Calculated properties

When MnCo3Ni12 in P4/mmm is calculated with r²SCAN (remark: doubtful: the cell isn't fully relaxed), the E_form is -0.05 eV/atom. We ran r²SCAN on Sr2Hg2InGa5 in C2 and found that its E_form is -0.42 eV/atom. When AgCo₂Cu₃ in P4/mmm is calculated with r2SCAN+rVV10, the E_form is 0.20 eV/atom. We ran HSE on CuNiTiW in Pm (remark: doubtful: it includes the strain energy of another functional's geometry) and found that its E_form is 0.03 eV/atom. When Pt₃Sn in Fm3̄m is calculated with TM, the E_form is -0.31 eV/atom. When Pt3Sn (phase not stated) is measured, the formation enthalpy is -0.52 eV/atom. We ran RPA@r2SCAN on Cr₃Ge₂Mn₃ in R32 and found that its E_form is -0.10 eV/atom. We ran r²SCAN on ordered Ta₀.₅Nb₀.₅Fe₂ in P3̄m1 and found that its E_form is -0.05 eV/atom. We ran rMS-RPBEl on AgMnTe₂ in Cm (remark: doubtful: it includes the strain energy of another functional's geometry) and found that its E_form is -0.21 eV/atom.